Calculated properties

OH-terminated amorphous InGaZnO4 (6.9 OH nm⁻²), O atom (bonded to H and C; donating an H bond to O) of intact adsorbed hexafluoroacetylacetone (enol), θ = 0.86 nm⁻² | r2SCAN+rVV10 (remark: one small patch, and a learned potential made the glass; the surface is metastable, as it has a lower form; at best metastable, as a reacted form is lower; a bond of the surface opens) | bond length O-H: 0.98 Å | bond length O-C: 1.41 Å | hydrogen-bond length from H to its acceptor (donated to O): 1.81 Å | height above the adsorbate-free surface's top heavy atom: 1.3 Å
hydrogen-passivated germanium (111) surface, reaction H* + H* → H2(g) (recombinative desorption) at two neighbouring top atoms (Ge-H and Ge-H), surface cell area 1.25 nm² | rev-vdW-DF2//r2SCAN+rVV10 (remark: not checked against measurements) | reaction energy (to the separated products): 1.17 eV | reaction energy (to the adsorbed products, before desorption): 1.38 eV | desorption energy of the gaseous product: -0.21 eV
β-Si3N4(0001) with 6.0 OH and 6.0 NH per nm², H2 adsorbed on a full inhibitor layer of bis(dimethylamino)dimethylsilane (bound by SiMe2(NMe2)2 + H* → SiC4H12N* + C2H7N; 2.0 per nm²), 1.50 nm² cell, gas at 10 Pa | transition-state theory on ωB97M-V//r2SCAN+rVV10 (remark: r2SCAN+rVV10 missed its lab check on layers' densities and losses; the slab has a lower form) | log10 of the equilibrium fractional coverage by the intact molecule, ignoring reactions (250 °C): -6.2
unfunctionalized Cu2O(111), ordered monolayer of the thiol C12H23F3S (R-SH → RS* + H*, R = 12,12,12-trifluorododecyl, H* on a surface anion), 2.15 molecules/nm², 2 per cell | r2SCAN+rVV10 on rev-vdW-DF2 geometries (remark: not checked against measurements; a non-stoichiometric surface may be more stable; includes a rearrangement of the surface) | reaction energy per molecule (from the uncoated surface and the gas, negative if favourable): -3.22 eV
amorphous indium gallium zinc oxide with an atomic ratio of In:Ga:Zn = 2:1:2, O atom (bonded to 3 In and 1 Zn at 1.98 to 2.27 Å), pristine, quenched model 1 | HSE06 on r2SCAN geometries (remark: such values missed their lab check; a learned potential made the glass) | quadrupole coupling C_Q of ¹⁷O: 1.28 MHz
rutile-type TiO2–HfO2 superlattice with (101) interfaces, 1/1 cation-layer stacking, stress-free Pc structure, axes of the ideal rutile cell | DFT-LDA (remark: not checked against measurements) | lattice constant a: 4.657 Å | lattice constant b: 4.696 Å | lattice constant c: 3.066 Å | volume per formula unit: 33.52 Å³ | largest deviation of a cell angle from 90°: 0.3 degrees
gaseous MoCp, name: (cyclopentadienyl)molybdenum | CCSD(T)//ωB97X-D3(BJ) | vertical ionization energy: 6.18 eV | adiabatic ionization energy: 5.77 eV
bare W(110), reaction SiH3(NiPr2) → SiH3* + NiPr2* (SiH3(NiPr2) = (diisopropylamino)silane), 1.13 nm² cell | optB88-vdW//r2SCAN+rVV10 (remark: not checked against measurements) | reaction energy (from the separated reactants to the adsorbed products, with the surface annealed): -2.79 eV
adsorbate-free Ir (111) facet, surface Ir atom (bonded to H and 9 Ir; 0.1 Å above the adsorbate-free surface's top heavy atom) beside intact adsorbed GaMe3, θ = 0.98 nm⁻² | r2SCAN ΔSCF on r2SCAN+rVV10 geometries (remark: its lab check passed, but had no case like this; at best metastable, as a reacted form is lower) | core-level Ir 4f7/2 binding energy (from the Fermi level, calibrated to one measured line): 60.53 eV | core-level Ir 4f7/2 binding-energy shift (relative to the substrate's own line): -0.28 eV | initial-state part of the Ir 4f7/2 shift (relative to the substrate's own line): -0.31 eV | final-state (screening) part of the Ir 4f7/2 shift (relative to the substrate's own line): 0.03 eV
the gas-phase reaction WCl4(NH2)2 → WCl3(NH2)2 + Cl | PBE0-D3(BJ) | W-Cl distance to the leaving ligand in the reactant: 2.307 Å | total Wiberg-Mayer bond order to the leaving ligand: 0.84 | relaxed force constant of the bond that breaks: 183 N/m | Bader charge on the leaving ligand in the reactant: -0.51 e | electronic dissociation energy to unrelaxed fragments: 379 kJ/mol
gas-phase reaction Ir(Me-amd)(CO)2 → Ir(CO)2 + Me-amd, Me-amd: N,N'-dimethylacetamidinato | r2SCAN-D4//PBE0-D3(BJ) (remark: not checked against measurements; spin-orbit coupling is treated only roughly) | bond dissociation enthalpy at 298 K: 410.6 kJ/mol
bixbyite In2O3 (Ia-3), As on O's site, in its lowest form at each charge | DD-r2SCAN (remark: not checked against measurements) | lowest principal value of the elastic dipole (positive if it expands the crystal) (charge +1, Fermi level at the valence band top): 11.7 eV | middle principal value of the elastic dipole (positive if it expands the crystal) (charge +1, Fermi level at the valence band top): 18.3 eV | highest principal value of the elastic dipole (positive if it expands the crystal) (charge +1, Fermi level at the valence band top): 31.1 eV
initially clean Si(100)-p(2×2) with buckled dimers after adsorption of 1.7 F atoms per nm², removal of one surface atom as SiF(g), surface unit cell of 1.18 nm² | HSE06//r2SCAN+rVV10 (remark: not checked against measurements; an upper bound) | removal energy (at the easiest site found, with any ligands taken from the surface): 5.69 eV
C2H2 adsorbate on the NiAl(110) slab with mixed Al–Ni termination and a pre-existing I adlayer of 3.2 atoms/nm², 0.94 nm² surface supercell | rev-vdW-DF2 | net Bader charge on the adsorbate: -1.48 e | work function change on adsorption: -0.19 eV | highest harmonic wavenumber of the adsorbate: 2950 cm-1
α-cristobalite SiO2(101) with 4.9 single silanols per nm², band of the rock of CH3 bonded to O (4 modes per cell) at the reacting site after the step O-H* + SiPh(OMe)3 → O-SiPh(OMe)2* + MeOH, 1.6 nm² cell | DFT (PBEsol) (remark: not checked against measurements; the product may have lower forms) | infrared intensity (per cell, field normal to the surface): 34 km/mol
carborundum (No. 216), B_Si at the ISF on the (111) plane, q = -1 | HSE06 on r2SCAN geometries (VASP) (remark: not checked against measurements; uncertain by about 0.01 eV from the potential step across the fault) | segregation energy (on the site nearest the fault plane, negative if bound, from the side of the polar fault on which the guest's energy is lower): 0.130 eV | segregation energy (on the lowest site near the fault, negative if bound, from the side of the polar fault on which the guest's energy is lower): -0.009 eV
model structure 2 for the SiO2-on-Si(001) system, Si atom (bonded to 4 Si at 2.33 to 2.44 Å; 1.3 Å from the defect's centre; 1.5 Å into the Si from the interface) at an O vacancy (charge 0; 0.9 Å into the Si from the interface) in a stack | r2SCAN ΔSCF on HSE06 geometries (remark: atoms' shifts narrowly missed their lab check; one small model of the interface; the frozen core made Si's shifts 12% too large in test molecules) | core-level Si 2p binding-energy shift (relative to the mean line inside the Si without the defect): -0.17 eV
gas-phase dissociative electron attachment e⁻ + SiH2(iBu) → SiH(iBu) + H⁻ | r2SCAN-D4//ωB97X-D3(BJ) (remark: not checked against measurements) | thermochemical threshold energy at 0 K: 2.44 eV
elementary step CH3N(C)CH2* + * → CH3N(C)CH* + H* on Co(0001) | harmonic transition-state theory on rev-vdW-DF2 (remark: this method missed its lab check on barriers) | log10 of the forward rate constant in s⁻¹ (200 °C): 9.6 | log10 of the forward rate constant in s⁻¹ (300 °C): 10.3 | log10 of the forward rate constant in s⁻¹ (400 °C): 10.8 | log10 of the backward rate constant in s⁻¹ (300 °C, per site at unit coverages): 8.8
gas-phase reaction SiCl3(NH2) → SiCl3 + NH2 | a collision-limit estimate on r2SCAN-D4//PBE0-D3(BJ) (remark: not checked against measurements) | log10 of an upper bound on the high-pressure rate constant in s⁻¹ (200 °C): -29.0 | log10 of an upper bound on the high-pressure rate constant in s⁻¹ (300 °C): -20.9 | log10 of an upper bound on the high-pressure rate constant in s⁻¹ (400 °C): -15.1
vacuum-separated HfO2 (-101) slab containing 8 cation layers and constructed from the monoclinic structure (space group P21/c), 1 NH3(ads) per side per cell, cell area 35 Å² | one-shot HSE06 on r2SCAN+rVV10 orbitals and geometries (remark: this method missed its lab check; sensitive to the arrangement of H; the k-mesh can miss a band edge) | ionisation energy (from the bulk band edge, face with the higher vacuum level): 7.13 eV | ionisation energy (from the bulk band edge, face with the lower vacuum level): 6.34 eV
gas-phase DEA reaction NH2Br + e⁻ → NH2 + Br⁻ | ωB97M-V//ωB97X-D3(BJ) (remark: not checked against measurements) | thermochemical threshold energy at 0 K: -1.13 eV
electron-attachment-induced dissociation of gaseous BS into S⁻ and a neutral boron atom | ωB97M-V//ωB97X-D3(BJ) (remark: not checked against measurements) | thermochemical threshold energy at 0 K: 3.61 eV
vacuum-separated Hf0.5Zr0.5O2 (100) slab containing 6 cation layers and constructed from the monoclinic structure (space group P21/c), layered Hf/Zr ordering, 2 adsorbed HCl per face, 27 Å² surface cell | HSE06 on r2SCAN+rVV10 geometries (remark: this method missed its lab check; sensitive to the arrangement of H; the k-mesh can miss a band edge) | ionisation energy (from the bulk band edge, mean of both faces): 9.39 eV
the gas-phase dissociative electron attachment e⁻ + FeCpCl(CO) → FeCp(CO)⁻ + Cl | r2SCAN-D4//ωB97X-D3(BJ) (remark: not checked against measurements; a ground state's spin is unsure) | thermochemical threshold energy at 0 K: 2.62 eV
the gas-phase reaction InCl2I → InCl2 + I | a collision-limit estimate on CCSD(T)//PBE0-D3(BJ) (remark: not checked against measurements) | log10 of an upper bound on the high-pressure rate constant in s⁻¹ (200 °C): -11.6 | log10 of an upper bound on the high-pressure rate constant in s⁻¹ (300 °C): -6.6 | log10 of an upper bound on the high-pressure rate constant in s⁻¹ (400 °C): -3.2
amorphous Al2O3 with 7.2 OH per nm², MoCl5 adsorbed on a full inhibitor layer of acetylacetone (enol) (bound by Hacac + OH* → C5H7O2* + H2O; 3.6 per nm²), 1.11 nm² cell, gas at 10 Pa | transition-state theory on HSE06-D3(BJ)//r2SCAN+rVV10 (remark: not checked against measurements; one patch of a glass that a learned potential made; the adsorbed precursor is ionized, so this holds only at about one per cell; the slab has a lower form; with estimated vibrations) | log10 of the equilibrium fractional coverage by the intact molecule, ignoring reactions (400 °C): -6.3
bare wurtzite ZnO(10-10), C atom (in C4H12HfN2; bonded to 3 H and N; C-N 1.47 Å; one of 3 alike) of the adsorbed product of the step Hf(NMe2)3* → Hf(NMe2)2* + NMe2* (earlier: Hf(NMe2)4 dissociates at its bond to NMe2), coverage 0.75 per nm² | r2SCAN+rVV10 (remark: the product may have lower forms) | shortest bond length C-H: 1.09 Å | longest bond length C-H: 1.10 Å | height above the adsorbate-free surface's top heavy atom: 2.7 Å
fluorinated silicate glass (SiOF) containing 7 at.% F (Si36F8O68 cell), reaction Si-O + HF → Si-F + H-O of one molecule with one Si-O bond, at one 1.62 Å bond picked for a low transition state, with the attacked Si bonded to 1 F and 3 O, and the leaving O to 2 Si at an angle of 122° to the bond, at the transition state | r2SCAN+rVV10 (remark: the glass is a bond-switching model; the attacked bond doesn't fully break) | Bader charge of the attacked Si: 3.28 e | Bader charge of the leaving O: -1.56 e | Bader charge of the molecule's F: -0.79 e | Bader charge of the transferred H: 0.69 e
amorphous indium gallium zinc oxide with an atomic ratio of In:Ga:Zn = 1:3:2, Zn atom (neighbours O at 1.96, 2.00 and 2.00 Å; H at 1.69 and 2.07 Å; nearest metal Ga at 2.94 Å; 1.69 Å from the defect) at an O vacancy holding two H (charge 0; as two H on metals; the missing O was bonded to 1 In, 1 Ga and 2 Zn; nearest metals Zn at 1.7 Å, Ga at 1.9 Å, Zn at 2.3 Å, In at 2.4 Å and Zn at 3.5 Å) | r2SCAN ΔSCF (remark: not checked against measurements; a learned potential made the glass) | core-level Zn 2p binding-energy shift (relative to its element's mean in the defect-free film): -0.03 eV
adlayer of cod on Si-terminated IrSi(011) (axes b < a < c), 1.57 nm² cell, cod: 1,5-cyclooctadiene | rev-vdW-DF2 (remark: not checked against measurements; at best metastable in rev-vdW-DF2; a forced packing, past saturation) | mean adsorption energy per adsorbate (negative if bound) (5.1 per nm²): 1.57 eV
gas-phase dissociative electron attachment e⁻ + Ta(NtBu)(NMe2) → Ta(NtBu) + NMe2⁻ | PBE0-D3(BJ)//ωB97X-D3(BJ) (remark: not checked against measurements) | thermochemical threshold energy at 0 K: 3.29 eV